Computed values

Fm-3m TbTe(100) on P42/mnm SnO2(100) / r2SCAN+rVV10 / shortest distance across 2.08 Å / interface dipole -2.70 eV
Pmmn RuB2(001) on R3c LiNbO3(11-20) / r2SCAN+rVV10 / shortest distance across 1.99 Å
P63/mmc Ti3SiC2(0001) on C2/c LaNbO4(110) / r2SCAN+rVV10 / shortest distance across 1.95 Å / interface dipole 3.40 eV
orthorhombic WTe2 (001)/hexagonal BeO (10-10) junction / r2SCAN+rVV10 / shortest distance across 3.12 Å / interface dipole -0.10 eV
monoclinic HfTe3 (001)/orthorhombic SrN6 (011) junction / r2SCAN+rVV10 / shortest distance across 3.36 Å / interface dipole -0.17 eV
tetragonal TiAl (101)/trigonal BaMg2Bi2 (0001) junction / r2SCAN+rVV10 / shortest distance across 2.77 Å / interface dipole 1.08 eV
W (110) (Im-3m)/cubic Ca2Nb2O7 (110) junction / r2SCAN+rVV10 / shortest distance across 2.00 Å / interface dipole 1.72 eV
P4/mbm Ta3B2(100) on Pnnm RuP2(001) / r2SCAN+rVV10 / shortest distance across 2.04 Å / interface dipole -1.46 eV
monoclinic Hf2Te (001)/orthorhombic InPO4 (001) junction / r2SCAN+rVV10 / shortest distance across 1.97 Å / interface dipole -2.43 eV
cubic NbRh3 (110)/cubic Ca3PN (110) junction / r2SCAN+rVV10 / shortest distance across 2.16 Å / interface dipole 2.93 eV
hexagonal Ti2AlN (0001)/hexagonal BeO (10-10) junction / r2SCAN+rVV10 / shortest distance across 2.13 Å / interface dipole 1.54 eV
P-6m2 NbN(10-10) on R-3m CuAlO2(01-12) / r2SCAN+rVV10 / shortest distance across 2.00 Å / interface dipole 0.70 eV
orthorhombic NbB (010)/cubic SiGe (110) junction / r2SCAN+rVV10 / shortest distance across 2.25 Å / interface dipole -1.29 eV
tetragonal YSi2 (001)/rhombohedral CuInO2 (11-20) junction / r2SCAN+rVV10 / shortest distance across 1.67 Å / interface dipole 0.93 eV
P63/mmc Pm(0001) on F-43m AlP(110) / r2SCAN+rVV10 / shortest distance across 2.84 Å / interface dipole -1.29 eV
P213 CoSi(100) on P42/mnm FeGa3(001) / r2SCAN+rVV10 / shortest distance across 2.28 Å / interface dipole 0.53 eV
I41/amd YSi2(001) on P63mc BeO(10-10) / r2SCAN+rVV10 / shortest distance across 2.06 Å / interface dipole 0.86 eV
cubic Pt (100)/cubic Co3O4 (100) junction / r2SCAN+rVV10 / shortest distance across 1.96 Å / interface dipole 0.19 eV
cubic LaMg2 (111)/hexagonal MoSe2 (0001) junction / r2SCAN+rVV10 / shortest distance across 2.79 Å / interface dipole -1.32 eV
orthorhombic AuSn4 (010)/cubic GaP (110) junction / r2SCAN+rVV10 / shortest distance across 2.50 Å / interface dipole -0.66 eV
monoclinic Ni3Sn4 (001)/monoclinic Gd3BiO3 (100) junction / r2SCAN+rVV10 / shortest distance across 1.99 Å / interface dipole 1.58 eV
tetragonal ZrO2 (001)/cubic MgAl2O4 (100) junction / r2SCAN+rVV10 / shortest distance across 1.81 Å
tetragonal Ni2B (101)/monoclinic BiScO3 (010) junction / r2SCAN+rVV10 / shortest distance across 1.36 Å / interface dipole 0.96 eV
Pm-3m PrCd(111) on P-3m1 HfS2(0001) / r2SCAN+rVV10 / shortest distance across 2.75 Å / interface dipole -2.67 eV